Formula & Symmetry & Case & Functional & Remark & Result \\
\hline
hexagonal calcium iron nitride Ca$_{3}$FeN$_{3}$ & No. 176 & - & HSE06 & - & calculated direct band gap 0.46 eV \\
trigonal AsCaF$_{2}$Sc & No. 156 & - & HSEsol, of the electrons alone, at long wavelengths & - & refractive index 2.338; n$_{max}$ − n$_{min}$ 0.511 \\
rhombohedral H$_{2}$N$_{6}$Zr$_{7}$ & No. 166 & - & r2SCAN & - & K$_{0}$ 234 GPa \\
trigonal O$_{2}$Te(02-21) surface & No. 154 & - & r2SCAN & perhaps lowered by a distortion & surface formation energy 0.17 J/m2 \\
KAgV2Te2O12 & Cc & - & r²SCAN+U & - & average volume per atom 13.9 A^3/atom \\
PbBi4Ta2O11Te & P2/c & - & r2SCAN & - & density ρ 9.55 g cm⁻³; formation energy with respect to competing phases 21 meV atom⁻¹; E$_{coh}$ 5.14 eV per atom \\
kyanite (Al$_{2}$O$_{5}$Si) & No. 2 & (001) facet & r2SCAN & - & ionization potential 7.46 eV \\
monoclinic In$_{2}$SnBi$_{2}$ intermetallic & No. 12 & - & r²SCAN+rVV10 & - & density ρ 8.74 g cm⁻³; formation energy with respect to competing phases 124 meV atom⁻¹; E$_{coh}$ 2.68 eV per atom; density of states at the Fermi energy 0.42 per eV per atom \\